HSE06 run on Nb2ReZn (P4/mmm) finished: lowest zone-center optical phonon frequency (negative if imaginary) = 142.4 1/cm
HSE06 run on Zr6PdSb (Pm-3), on the lattice of Ti6PdSb finished: calculated E_gap = 0.00 eV
SCAN+rVV10 run on KCdCl2Br (P4/mmm) finished: enthalpy of formation = -1.63 eV/atom
PBEsol run on cubic CsK2Bi (Fm-3m) finished: Voigt–Reuss–Hill shear modulus = 8.27 GPa, E_Hill = 20.31 GPa, second-order elastic constant C11 = 19.74 GPa, second-order elastic constant C12 = 8.80 GPa, second-order elastic constant C44 = 10.91 GPa